First-principles data

## CdHgZn6Te8 (space group Cm)
r2SCAN meta-GGA results
directional harmonic mean hole mass ⟨1/m_h*⟩⁻¹: 0.270 m0

## Cu3Ge (311) (space group Pm-3m), 5.5 Å slab
PET-MAD-S 1.6 (machine-learned potential) results
γ_surf: 1.3 J m⁻²

## KGdTe2 (space group R-3m), (11-20) surface, 8.9 Å film
SevenNet-0+D3(BJ) (machine-learned potential) results
γ_surf: 0.7 J m⁻²

## Cu2MoSe4, nanosheet
HSE12s results
conduction band minimum below the vacuum level: 4.4 eV